Calculated properties

## Zn0.8125Cd0.1875Se/ZnSe on GaAs(001)
HSE06 + SOC results
electron barrier from the first layer into the second: 0.198 eV
hole barrier from the first layer into the second: 0.054 eV
calculated first layer's gap: 2.067 eV
calculated second layer's gap: 2.318 eV

## orthorhombic NiSi(001)/monoclinic Y2MoO6(110) stack
r2SCAN+rVV10 results
remark: this method failed a lab check: work of separation
work of separation: 1.02 J/m²